Calculations on HfCl4 adsorbed on a full inhibitor layer of CF3C2H4SH (bound by CF3C2H4SH → C3H4SF3* + ½ H2; 6.1 per nm²) on clean W(110) (cell footprint 1.48 nm²) with r2SCAN+rVV10 (remark: not checked against measurements) yield an adsorption energy for molecular (undissociated) adsorption, negative if favorable of -0.35 eV.

With transition-state theory on rev-vdW-DF2//r2SCAN+rVV10, we obtain for tricarbonyl(1,3-cyclohexadiene)ruthenium adsorbed on a full inhibitor layer of aniline (bound by aniline → C6H6N* + ½ H2; 5.4 per nm²), less one molecule per cell, on clean Cu(111) (in-plane cell area 1.48 nm², pressure of the gas 10 Pa) (remark: not checked against measurements; with estimated vibrations) a log10(equilibrium coverage) of the molecularly adsorbed species at 250 °C, as a fraction of sites and with reactions neglected of -10.6.

With r2SCAN+rVV10, we obtain for bis(ethylcyclopentadienyl)ruthenium adsorbed on a full inhibitor layer of benzoic acid (bound by PhCOOH + OH* → C7H5O2* + H2O; 3.4 per nm²) on a-SiO2 slab with 4.1 surface OH per nm² (cell footprint 1.45 nm²) (remark: not checked against measurements; one patch of a glass that a learned potential made; the slab has a lower form) an adsorption energy for molecular (undissociated) adsorption, negative if favorable of -0.82 eV.

Calculations on HfCl4 adsorbed on a full inhibitor layer of butylphosphonic acid (bound by BuPO3H2 → PC4H10O3* + H*; 2.8 per nm²) on wurtzite CoO(0001) with 5.7 bridging OH per nm² (a model of native cobalt oxide) (cell footprint 1.40 nm²) with transition-state theory on r2SCAN+rVV10 (remark: not checked against measurements; it binds more strongly between the inhibitors; with estimated vibrations) yield an Ea(molecular desorption, 250 °C) in the Arrhenius rate law of 1.50 eV, a log10 of the pre-exponential factor for molecular desorption in s⁻¹ at 250 °C of 18.4, a log10 of the rate constant for non-dissociative desorption in s⁻¹ at 150 °C of 0.5, a log10 of the rate constant for non-dissociative desorption in s⁻¹ at 250 °C of 4.0 and a log10 of the rate constant for non-dissociative desorption in s⁻¹ at 350 °C of 6.3.

With transition-state theory on r2SCAN+rVV10, we obtain for the reaction C8H20NSi* → CH2* + C7H18NSi* at a full inhibitor layer of butyl(dimethylamino)dimethylsilane (bound by SiMe2(nBu)(NMe2) → SiC8H20N* + ½ H2; 2.0 per nm²) on bare Mo(110) (1.54 nm² cell) (remark: this method missed its lab check on layers' densities and losses; an unconfirmed saddle; faster ways of decomposing weren't searched; the product can fall back, so it assumes a further step that takes 1 s; the products may lie far above their lowest places; with estimated vibrations) a log10 of the net rate per site in s⁻¹ at 150 °C, ignoring competing reactions of 3.6, a log10 of the net rate per site in s⁻¹ at 250 °C, ignoring competing reactions of 2.9, a log10 of the net rate per site in s⁻¹ at 350 °C, ignoring competing reactions of 2.4 and a log10 of the net rate per site in s⁻¹ at 450 °C, ignoring competing reactions of 2.1.

Calculations on the reaction C8H18O3P* + H2O → OctPO3H2 + OH* at a full inhibitor layer of octylphosphonic acid (bound by OctPO3H2 + NH2* → PC8H18O3* + NH3; 4.3 per nm²) on amorphous Si3N4 film surface with NH2 and NH site densities of 4.3 and 4.3 nm⁻², respectively (in-plane cell area 1.16 nm², pressure of the gas 10 Pa) with transition-state theory on r2SCAN+rVV10 (remark: this method missed its lab check on layers' densities and losses; its edge-sharing tetrahedra may be unusually reactive; one patch of a glass that a learned potential made; the slab has a lower form) yield a log10 of the net rate per site in s⁻¹ at 150 °C, ignoring competing reactions of -13.3, a log10 of the net rate per site in s⁻¹ at 250 °C, ignoring competing reactions of -8.9, a log10 of the net rate per site in s⁻¹ at 350 °C, ignoring competing reactions of -6.9 and a log10 of the net rate per site in s⁻¹ at 450 °C, ignoring competing reactions of -5.8.

With transition-state theory on optB88-vdW//r2SCAN+rVV10, we obtain for the reaction CH3S* + H2 → MeSH + H* at a full inhibitor layer of methanethiol (bound by MeSH → CH3S* + ½ H2; 6.2 per nm²) on bare TiN(100) (1.78 nm² cell, gas at 10 Pa) (remark: r2SCAN+rVV10 missed its lab check on layers' densities and losses; the loss may only thin the layer) a log10 of the net rate per site in s⁻¹ at 150 °C, ignoring competing reactions of -11.6, a log10 of the net rate per site in s⁻¹ at 250 °C, ignoring competing reactions of -8.0, a log10 of the net rate per site in s⁻¹ at 350 °C, ignoring competing reactions of -5.7 and a log10 of the net rate per site in s⁻¹ at 450 °C, ignoring competing reactions of -4.1.

Calculations on the reaction O-H* + MoO2Cl2 → O-MoO2Cl* + HCl at a full inhibitor layer of (dimethylamino)trimethylsilane (bound by SiMe3(NMe2) + H* → SiC3H9* + C2H7N; 3.1 per nm²), less one molecule per cell, on hydroxyl-covered (-111) face of monoclinic-phase HfO2 with 2.3 singly coordinated and 2.3 bridging OH species per nm² (in-plane cell area 1.31 nm², pressure of the gas 10 Pa) with transition-state theory on HSE06-D3(BJ)//r2SCAN+rVV10 (remark: not checked against measurements; a lower path may exist; from a constrained structure, not a true saddle; the reference layer relaxed to a lower form; the top may be a constrained point on the way into the layer; with estimated vibrations) yield a kB T² d ln k/dT for the reaction from the adsorbed state at 400 °C of 1.83 eV, a log10 of the forward rate constant from the adsorbed state (s⁻¹) at 400 °C of -0.9, a log10 of the rate constant of the reverse reaction in s⁻¹ at 400 °C of 5.6 and a log10 of the probability of reaction per gas-surface collision at 400 °C of -3.2.

Calculations on HfCl4 adsorbed on NH2- and H-passivated Si(100)-(2×1) with one of each on every dimer and the NH2 groups lined up on a single side of the row (cell footprint 1.18 nm²) with ωB97M-V//r2SCAN+rVV10 (remark: not checked against measurements) yield an adsorption energy for molecular (undissociated) adsorption, negative if favorable of -2.06 eV.

With r2SCAN+rVV10, we obtain for the reaction MoH2(C5H5)* + H2 → MoH3* + CpH on AlN(0001), with NH2 on three in four of the top Al atoms and NH3 on the rest, carrying the product of N-H* + MoCp2H2 → N-MoH2(C5H5)* + CpH (cell footprint 1.00 nm²) (remark: the polar slab has an unscreened field; the precursor's own reaction is doubtful) a final-state (FS) bond length of the new Mo–H bond of 1.75 Å.

With transition-state theory on rev-vdW-DF2//r2SCAN+rVV10, we obtain for the reaction MoOCl4 → MoOCl3* + Cl* on clean NiAl(110) (in-plane cell area 0.92 nm², pressure of the gas 10 Pa) (remark: this method missed its lab check on sticking probabilities; the product can fall back, so it assumes a further step that takes 1 s) a log10 of the net rate per site in s⁻¹ at 150 °C, ignoring competing reactions of 2.8, a log10 of the net rate per site in s⁻¹ at 250 °C, ignoring competing reactions of 2.2, a log10 of the net rate per site in s⁻¹ at 350 °C, ignoring competing reactions of 1.8 and a log10 of the net rate per site in s⁻¹ at 450 °C, ignoring competing reactions of 1.5.

With transition-state theory on rev-vdW-DF2//r2SCAN+rVV10, we obtain for the reaction Ru(acac)2* + H2 → RuH(acac)* + Hacac on amorphous Ta2O5 with 4.7 OH per nm², carrying the product of O-H* + Ru(acac)3 → O-Ru(acac)2* + Hacac (in-plane cell area 1.27 nm², pressure of the gas 10 Pa) (remark: not checked against measurements; a higher saddle may lie on the way; an unconfirmed saddle; from a constrained structure, not a true saddle; one patch of a glass that a learned potential made; the slab has a lower form) a kB T² d ln k/dT for the reaction from the adsorbed state at 250 °C of 1.32 eV and a log10 of the forward rate constant from the adsorbed state (s⁻¹) at 250 °C of -0.1.

Calculations on the reaction Hf(NEtMe)4 → C12H31HfN4* + H* (by C-H scission; Hf(NEtMe)4 = tetrakis(ethylmethylamido)hafnium) on Ru(0001), with a full layer of H in fcc hollows (1.01 nm² cell, gas at 10 Pa) with transition-state theory on rev-vdW-DF2//r2SCAN+rVV10 (remark: this method missed its lab check on sticking probabilities; another reaction may be faster; crowded by its periodic images) yield a kB T² d ln k/dT for the reaction from the adsorbed state at 250 °C of 1.02 eV, a log10 of the forward rate constant from the adsorbed state (s⁻¹) at 250 °C of 2.6, a log10 of the rate constant of the reverse reaction in s⁻¹ at 250 °C of 7.8 and a log10 of the probability of reaction per gas-surface collision at 250 °C of -7.3.

Calculations on the reaction Ru(PhEt)(Et-chd·H)* + H2 → Ru(Et-chd·H)(H2)* + PhEt (with the co-reactant's H-H bond parted) on a-TiO2 (OH coverage 4.1 nm⁻²) after O-H(surf) + Ru(PhEt)(Et-chd)(g) → O-Ru(PhEt)(Et-chd·H)(surf) (in-plane cell area 1.46 nm², pressure of the gas 10 Pa) with transition-state theory on HSE06-D3(BJ)//r2SCAN+rVV10 (remark: not checked against measurements; a lower path may exist; an approximate top, which may be no true saddle; one patch of a glass that a learned potential made; the precursor's own reaction is doubtful) yield a kB T² d ln k/dT for the reaction from the adsorbed state at 250 °C of 1.24 eV, a log10 of the forward rate constant from the adsorbed state (s⁻¹) at 250 °C of -0.1 and a log10 of the probability of reaction per gas-surface collision at 250 °C of -12.4.

With transition-state theory on HSE06-D3(BJ)//r2SCAN+rVV10, we obtain for the reaction Ru(tmm)(CO)3 → Ru(tmm)(CO)2* + CO (Ru(tmm)(CO)3 = tricarbonyl(trimethylenemethane)ruthenium) at a full inhibitor layer of aniline (bound by aniline + OH* → C6H6N* + H2O; 3.3 per nm²), less one molecule per cell, on (0001) facet of hexagonal La2O3 bearing 10.0 hydroxyl (OH) groups per square nanometer (in-plane cell area 1.20 nm², pressure of the gas 10 Pa) (remark: not checked against measurements; the slab has a lower form; the surface has many forms, and lower ones may exist; with estimated vibrations) a log10 of the net rate per site in s⁻¹ at 150 °C, ignoring competing reactions of -15.1, a log10 of the net rate per site in s⁻¹ at 250 °C, ignoring competing reactions of -12.5 and a log10 of the net rate per site in s⁻¹ at 350 °C, ignoring competing reactions of -10.7.

With optB88-vdW//r2SCAN+rVV10, we obtain for tetrakis(dimethylamido)hafnium adsorbed on a full inhibitor layer of acetic acid (bound by AcOH → C2H3O2* + H*; 3.2 per nm²), less one molecule per cell, on bare C54-TiSi2(001) (1.57 nm² cell) (remark: not checked against measurements; the slab has a lower form) an adsorption energy for molecular (undissociated) adsorption, negative if favorable of -2.25 eV.